compound  case  method  remark  result
gaseous RhCp(CO)(PEt3)  -  ωB97M-V//PBE0-D3(BJ)  -  multiplicity of the most stable spin state 1
gaseous Cu(CH3CH(CH3)NC(CH2)NCH(CH3)CH3)  -  ωB97M-V//ωB97X-D3(BJ)  -  GS spin multiplicity 2
gaseous RuO2H  name: hydridodioxoruthenium  ωB97M-V//ωB97X-D3(BJ)  -  GS spin multiplicity 2
gaseous Re(OH)3⁻  anion of: trihydroxorhenium  ωB97M-V//ωB97X-D3(BJ)  -  GS spin multiplicity 4
gaseous Sb(CF3)  name: (trifluoromethyl)antimony  ωB97M-V//ωB97X-D3(BJ)  -  GS spin multiplicity 3
gaseous Cr(OH)2⁺  cation of: dihydroxochromium  ωB97M-V//ωB97X-D3(BJ)  -  GS spin multiplicity 4
gaseous WH2(SiH3)Cp  -  ωB97M-V//ωB97X-D3(BJ)  a ground state's spin is unsure  GS spin multiplicity 3
gaseous Sb(NMe2)2  -  ωB97M-V//PBE0-D3(BJ)  -  multiplicity of the most stable spin state 2
gaseous CrI⁺  cation of: chromium monoiodide  ωB97M-V//ωB97X-D3(BJ)  -  GS spin multiplicity 5
gaseous SiF(OH)  name: fluoro(hydroxo)silicon  ωB97M-V//ωB97X-D3(BJ)  -  GS spin multiplicity 1
gaseous GaMe(OSiMe3)⁻  anion of: methyl(trimethylsiloxo)gallium  ωB97M-V//ωB97X-D3(BJ)  -  GS spin multiplicity 1
gaseous Mo(C2H4)(CO)⁺  cation of: carbonyl(ethylene)molybdenum  ωB97M-V//ωB97X-D3(BJ)  a ground state's spin is unsure  GS spin multiplicity 6
gaseous [Ir(CO)4]2  -  ωB97M-V//PBE0-D3(BJ)  -  multiplicity of the most stable spin state 1
gaseous Mo(EtCp)2H2⁻  anion of: bis(ethylcyclopentadienyl)dihydridomolybdenum  ωB97M-V//ωB97X-D3(BJ)  the ion is at best metastable  GS spin multiplicity 2
gaseous RuF3(NH2)⁺  cation of: amidotrifluororuthenium  ωB97M-V//ωB97X-D3(BJ)  -  GS spin multiplicity 2
gaseous ZrI  -  ωB97M-V//PBE0-D3(BJ)  spin-orbit coupling is treated only roughly  multiplicity of the most stable spin state 4
gaseous GaH(OEt)⁻  anion of: ethoxohydridogallium  ωB97M-V//ωB97X-D3(BJ)  -  GS spin multiplicity 1
gaseous Au(CNMe)⁻  in loosely held pieces, anion of: (methyl isocyanide)gold  ωB97M-V//ωB97X-D3(BJ)  -  GS spin multiplicity 1
gaseous Ir(CO)(CNMe)⁻  anion of: carbonyl(methyl isocyanide)iridium  ωB97M-V//ωB97X-D3(BJ)  -  GS spin multiplicity 1
gaseous AsHMe⁺  cation of: hydrido(methyl)arsenic  ωB97M-V//ωB97X-D3(BJ)  -  GS spin multiplicity 1
gaseous SnMe2(tBu)⁺  cation of: (tert-butyl)dimethyltin  ωB97M-V//ωB97X-D3(BJ)  -  GS spin multiplicity 1
gaseous YI  -  ωB97M-V//PBE0-D3(BJ)  -  multiplicity of the most stable spin state 1
gaseous RuH2Cl⁺  rearranged, cation of: chlorodihydridoruthenium  ωB97M-V//ωB97X-D3(BJ)  a ground state's spin is unsure  GS spin multiplicity 5
gaseous Ru(cyclo[C(CHCH3)CHCHCHCH])(EtCp)  -  ωB97M-V//ωB97X-D3(BJ)  -  GS spin multiplicity 2